Simulation summary

intermetallic Nb3Ru4In (space group R-3m), biaxially strained by -0.75% in the (0001) plane | HSE06 hybrid DFT | calculated VBM–CBM gap: 0.00 eV
intermetallic Sc2CrNi9 (space group P4/mmm) | DFT (PBEsol) | N(E) within ~0.4 eV of EF: 0.860 states/eV per atom | near-EF spin polarization: 30.18 % | highest spin magnetic moment among all atomic sites: 1.155 μB
Mg2CdHg2Te5 (magnesium cadmium mercury telluride) (space group F222) | DFT (PBEsol) | volume: 34.0 Å³ per atom
Bi2Te3 (bismuth telluride) (space group Fmm2) | DFT-LDA (remark: doubtful: it includes the strain energy of another functional's geometry) | ΔHf: -0.19 eV atom⁻¹ [observed: Bi2Te3 (trigonal, R-3m): formation enthalpy = -79 kJ/mol, or -0.164 eV/atom]
intermetallic ZrMnZn3Hg (space group R3m), uniaxially strained by +1.6% along [0001] | DFT (PBEsol) | avg. transverse strain εT: -0.378 %
intermetallic Cd5MnPt6 (space group Immm) | SevenNet-0 (machine-learned potential) | bulk modulus B0: 150 GPa
KLuO2 (space group P63/mmc), at 20 GPa | HSE06 hybrid DFT | calculated VBM–CBM gap: 5.63 eV
AuAgCl6 (gold silver chloride) (space group P312), at 1.5 GPa | HSE06 hybrid DFT | calculated direct band gap: 1.218 eV